Simulation summary

gaseous Ru(Me-amd)2(NH2)2(CO) (Me-amd: N,N'-dimethylacetamidinate) was studied in r2SCAN-D4//ωB97X-D3(BJ) (remark: a species has a lower, rearranged form), where its triplet energy relative to the singlet state equals 17.9 kJ mol⁻¹. Within r2SCAN-D4//ωB97X-D3(BJ), gaseous Pt(NH2)3Cp (remark: a ground state's spin is unsure) is found to have a triplet energy relative to the singlet state of -13.5 kJ mol⁻¹.